Calculated properties

| Compound | Case | Method | Remark | Result |
|---|---|---|---|---|
| adsorbate-free Ru(0001) | surface Ru atom (bonded to H and 9 Ru, and to Si of the adsorbate; 0.1 Å above the adsorbate-free surface's top heavy atom; one of 2 alike) beside reacted SiH3(NEt2) (split into C4H10NSi (on Ru) and 3 × H (on Ru)), coverage 0.99 per nm² | r2SCAN ΔSCF on r2SCAN+rVV10 geometries | its lab check passed, but had no case like this; other products may be lower | core-level Ru 3d5/2 binding energy (from the Fermi level, calibrated to one measured line) 279.63 eV; core-level Ru 3d5/2 binding-energy shift (relative to the substrate's own line) -0.37 eV; initial-state part of the Ru 3d5/2 shift (relative to the substrate's own line) -0.39 eV; final-state (screening) part of the Ru 3d5/2 shift (relative to the substrate's own line) 0.02 eV |
| bare RuAl(110) | surface Ru atom (bonded to 6 Al and 4 Ru, and to F of the adsorbate; level with the adsorbate-free surface's top heavy atom; one of 2 alike) beside reacted SiF4 (split into F3Si (on Ru) and F (on Al and Ru)), coverage 1.00 per nm² | r2SCAN ΔSCF on r2SCAN+rVV10 geometries | its lab check passed, but had no case like this; its calibration, in a metal, may not carry over; other products may be lower | core-level Ru 3d5/2 binding energy (from the Fermi level, calibrated to one measured line) 278.53 eV |